Calculated properties

r2SCAN run on trigonal CaMg2N2 (space group P-3m1, trigonal) finished: incompressibility = 111 GPa